Simulation summary

Q: What does PBEsol give for MoCoNi₂ (space group Cmcm) (remark: without LO-TO splitting)?
A: The maximum zone-center phonon frequency (no LO-TO splitting) is 285 cm-1.

Task: estimate the PET-OMat-S (machine-learned potential) result for CoNi₂Zn (space group P4/mmm) (remark: without LO-TO splitting).
Answer: maximum zone-center phonon frequency (no LO-TO splitting) 270 cm-1

Q: What does MACE-MPA-0 (machine-learned potential) give for AuSn2Sb (space group R3m) (remark: without LO-TO splitting)?
A: The maximum zone-center phonon frequency (no LO-TO splitting) is 113 cm-1.

Task: estimate the PBEsol result for VMo11 (space group Immm) (remark: without LO-TO splitting).
Answer: maximum zone-center phonon frequency (no LO-TO splitting) 270 cm-1